Crystal & Space group & System & Method & Remark & γ_surf [J m-2] \\
\hline
orthorhombic PtSbSe & Pmn21 & (100) slab, 10.2-Å-thick slab & DFT-HSE06 & doubtful: it includes the strain energy of another functional's geometry & 0.62 \\